DFT results

crystal, space group, case, theory, remark, result
clean Ge(111)-2×2 adatom surface, -, "reaction NH3(g) → NH2* + H* (dissociative adsorption; NH2 goes to the Ge adatom and H to the Ge rest atom) at an adatom and the nearest rest atom (bare Ge and bare Ge), 1.66 nm² slab cell", transition-state theory on RPBE//r2SCAN+rVV10, r2SCAN+rVV10 missed its lab check on barriers, log10 of the reaction rate per free site in s⁻¹ from the gas at 1 Torr and 300 °C -5.2; log10 of the reaction rate per free site in s⁻¹ from the gas at 1 Torr and 400 °C -4.1; log10 of the reaction rate per free site in s⁻¹ from the gas at 1 Torr and 500 °C -3.3
hexagonal La2O3, P-3m1, "F on O's site next to Ge on La's site, charge +1, spin 1/2, on the O site with 6 La at a mean 2.73 Å, about Cs symmetry", PBEsol on HSE06 geometries, this charge is never the stable one, total net spin on fluorine atoms 0.01 electrons; total net spin on germanium atoms 0.38 electrons; total net spin on lanthanum atoms 0.09 electrons; total net spin on oxygen atoms 0.51 electrons
β-Si3N4(0001) with 6.0 NH2/nm² and 6.0 NH/nm², -, "band of the antisymmetric C-H stretch of CH3 bonded to C (2 modes per cell) at the reacting site after the step N-Hf(NH2)(NEtMe)2* + NH3 → N-Hf(NH2)2(NEtMe)* + HNEtMe (earlier: Hf(NEtMe)4 binds at N-H and loses NEtMe as HNEtMe, then NH3 replaces the grafted group's NEtMe with NH2, releasing HNEtMe), lateral cell size 1.5 nm²", r2SCAN+rVV10, the product may have lower forms, average length of the bonds undergoing the stretching vibration 1.093 angstrom; axial component of the bond's Cartesian interatomic force constant 29.7 eV/Å²
In, I4/mmm, "body-centred tetragonal structure, in shear on (011) along [1-11], other stresses relaxed", DFT-r2SCAN, "in r2SCAN the structure is unstable, or nearly so, even before it's strained", strain perpendicular to the slip plane at a shear strain of 7.9% 2.8 %; strain perpendicular to the slip plane at a shear strain of 8.8% 3.3 %; strain perpendicular to the slip plane at a shear strain of 10.5% 4.8 %
reaction Sc(N(CH3)2)3* → Sc(N(CH3)2)2* + N(CH3)2* on Al/Sc-terminated Al3Sc(111) precovered with 6.9 CH3 per nm², -, simulation cell of 2.03 nm² in the surface plane, optB88-vdW//rev-vdW-DF2, the same calculation in rev-vdW-DF2 missed its lab check on clean surfaces' barriers; getting through the layer probably has a higher barrier; it binds differently on the clean surface, difference in gas-referenced transition-state energy between the covered and clean surfaces (covered − clean) 1.56 eV
clean Ta(110), -, "reaction BCl3 → BCl2* + Cl* (dissociative adsorption), 1.23 nm² slab cell", transition-state theory on rev-vdW-DF2//r2SCAN+rVV10, r2SCAN+rVV10 missed its lab check on barriers, log10 k_ads→TS (k in s⁻¹) at 100 °C 11.9; log10 k_ads→TS (k in s⁻¹) at 200 °C 12.1
Al(CH3)F2* dissociation to Al(CH3)F* + F* at the (111) surface of platinum, -, -, harmonic transition-state theory on r2SCAN+rVV10//rev-vdW-DF2, the same calculation in rev-vdW-DF2 missed its lab check on barriers; a bond is so stretched that an adsorbate may be little more than its pieces, "base-10 logarithm of the forward reaction rate constant in s⁻¹ at 200 °C -2.2; base-10 logarithm of the forward reaction rate constant in s⁻¹ at 300 °C 0.5; base-10 logarithm of the forward reaction rate constant in s⁻¹ at 400 °C 2.4; log10 of the site-normalized backward rate constant in s⁻¹ at unit coverages, 300 °C 13.1"
tantalum nitride, P-6m2, Pt interstitial (Pt_i), DFT-r2SCAN, not checked against measurements; it pushes an atom of N off its site, Pt defect formation energy (reference: elemental bulk Pt) 12.12 eV
the reaction CH2C* → CH2* + C* on Al/Cu-terminated θ-CuAl2(101), -, -, harmonic transition-state theory on rev-vdW-DF2, this method missed its lab check on barriers; the surface itself rearranges, "base-10 logarithm of the forward reaction rate constant in s⁻¹ at 200 °C -3.6; base-10 logarithm of the forward reaction rate constant in s⁻¹ at 300 °C -0.6; base-10 logarithm of the forward reaction rate constant in s⁻¹ at 400 °C 1.4; log10 of the site-normalized backward rate constant in s⁻¹ at unit coverages, 300 °C 2.7"
amorphous In-Zn oxide (In:Zn = 1:1), -, "In atom (bonded to 5 O; 3.03 Å from the defect) at interstitial H (charge -1; as a hydroxyl; nearest metals Zn at 2.5 Å, Zn at 2.7 Å, In at 2.8 Å, In at 2.8 Å and In at 3.0 Å)", DFT-r2SCAN, "such values missed their lab check, which had only other elements; a learned potential made the glass; it may ionize in a larger cell; metals trap two of the electrons, and in HSE06 such forms are almost never as stable as charge +1; the sign means little, as η is near 1", ¹¹⁵In NMR quadrupolar coupling parameter C_Q -164 MHz; η (EFG) 0.99
HfO2, Pca21, "Sc on Hf's site next to Ta on Hf's site, charge +1, spin 1/2, about C1 symmetry, nucleus: Sc with 7 O at 2.10 to 2.30 Å, part of the defect, 2.15 Å from the atom with the most spin", PBEsol on HSE06 geometries, the electron may be partly the host's own, net spin within the atom's Voronoi cell -0.010 electrons
Ba/W co-doped tetragonal ZrO2 (P42/nmc) with 3.12% Ba and 3.12% W on the cation sites, -, "0 GPa, Zr30BaWO64 quasirandom supercell, single configuration", DFT-r2SCAN, "not checked against measurements; the tetragonal cell is distorted, and is tetragonal only on average", average high-frequency dielectric constant ε∞ 5.03